Y₅As₄Te (Immm), on the lattice of Sc5As4Te / PBEsol / density of states within about 0.2 eV of the Fermi level 0.162 states/eV per atom